{"compound": "Sc2CuAgO4", "space_group": "P-6m2", "method": "r2SCAN", "average electron effective mass [m_0]": 0.85}
{"compound": "BaFeNiP₂O₈", "space_group": "R3", "method": "PBEsol", "V/N [Å3/atom]": 12.0}
{"compound": "rhombohedral Bi₂Se₃", "space_group": "R3̄m", "system": "uniaxial strain ∥ [112̄0]: -0.5%", "method": "rev-vdW-DF2", "energy difference ΔE with respect to the unstrained lattice [meV atom⁻¹]": 0.138, "uniaxial normal stress (compression negative) [GPa]": -0.296}
{"compound": "U₄ReOsAl₆", "space_group": "P3̄m1", "system": "under uniaxial strain of +4.5% in the [0001] direction, other dimensions fixed", "method": "MS-B86bl", "net spin moment [μB per atom]": 0.77}